DFT results

Compound	Symmetry	Theory	Hole mass (harmonic mean over directions) [m_e]
ordered Rb0.5Li0.5S	#156	LDA	0.904